Calculated properties

Calculations on bis(cyclopentadienyl)dimethylhafnium adsorbed on a full inhibitor layer of butylphosphonic acid (bound by BuPO3H2 + OH* → PC4H10O3* + H2O; 3.4 per nm²) on a-SiO2 (4.1 OH/nm²) (surface cell area 1.45 nm², p = 10 Pa) with transition-state theory on r2SCAN+rVV10 (remark: not checked against measurements; one patch of a glass that a learned potential made; the slab has a lower form; with estimated vibrations) yield a log10(θ) at adsorption-desorption equilibrium for the intact molecule, 250 °C, reactions ignored of -7.8.